According to PBEsol+D3, PbBe2Ge2 in P4/nmm, #129 (remark: doubtful) has a DOS within ~0.2 eV of E_F of 0.224 states/eV per atom. At the PBEsol level, Rb5AgTe3 in P-62m, #189 (at p = 2 GPa) shows an electron effective mass m* of 0.23 m0. According to r²SCAN, chalcopyrite AgAlTe2 has a wavenumber of the lowest-lying optical phonon at the Brillouin zone centre (negative if imaginary) of 31.82 cm^-1, an average high-frequency dielectric constant of 7.581 and a direction-averaged n(0) of 2.753. At the HSE06@PBE level, HfZr3O8 in P-42m, #111 (+1% isotropic strain within the (001) plane) shows a theoretical VBM–CBM gap of 5.97 eV.